Simulation summary

Hf₂CsBr₉ [P2/c] by r2SCAN+rVV10 -> effective electron mass at 12° to the a* axis 2.0 m_0, electron m* at 12° relative to the c axis 4.1 m_0, electron effective mass me* along the b direction 7.5 m_0
WNa₃F₇ [Cm] by r2SCAN+U -> effective electron mass at 7° to the a* axis 5.3 m_0, electron effective mass me* along the b direction 6.3 m_0, electron m* at 7° relative to the c axis 14 m_0
VRbP₂S₇ [C2] by r2SCAN+rVV10 -> electron mass 2° off the a-axis 4.6 m_0, electron effective mass me* along the b direction 21 m_0
Ni₂MgTl₃F₉ [P-3m1] by r2SCAN+U -> electron effective mass in the ab plane 1.7 m_0, conduction-band effective mass along c 2.0 m_0
Ta₂Mg₂O₇ [P-1] by DFT-r2SCAN -> electron m* at 11° relative to the c axis 0.95 m_0, effective mass mn* for electrons 17° away from [1−10] 2.1 m_0, effective mass mn* for electrons 23° away from [110] 5.6 m_0
OsTlRbF₆ [P312] by DFT-r2SCAN -> electron effective mass in the ab plane 33 m_0
InS (indium(II) sulfide) [P-6m2] by r2SCAN+rVV10 -> electron effective mass in the ab plane 0.20 m_0, conduction-band effective mass along c 0.16 m_0 [lab value: InS (orthorhombic, Pnnm): electron mass = 0.4 m_e]
NpLiNa₂S₄ [P2/m] by DFT-r2SCAN -> electron effective mass me* along the b direction 3.4 m_0, effective mass mn* for electrons 5° away from [101] 14 m_0
V₂RbCs₃Br₉ [C2/m] by r2SCAN+U+rVV10 -> effective mass mn* for electrons 15° away from [101] 22 m_0
fredrikssonite (Mg₂MnO₅B) by r2SCAN+U -> conduction-band effective mass along c 1.0 m_0, electron effective mass along the a axis 4.7 m_0
C₁₃H₁₀N₂O₆ [P-1] by r2SCAN+rVV10 -> electron effective mass along the a axis 3.0 m_0, electron effective mass at 13° from the normal to the ac plane 17 m_0
SnLi₂GeBr₆ [R3] by r2SCAN+rVV10 -> electron effective mass in the ab plane 1.2 m_0, conduction-band effective mass along c 0.98 m_0